crystal  space group  system  functional  result  expt.
orthorhombic Cu2S4SiZn  -  on the r2SCAN structure  G0W0@PBE  theoretical energy band gap 2.69 eV  band gap 3.25 eV (orthorhombic, wurtzite-derived)
Ca3EuBr8  R-3m  -  r²SCAN + spin-orbit coupling  magnetocrystalline anisotropy coefficient -0.049 MJ/m³; MCA energy -0.12 meV per magnetic atom  -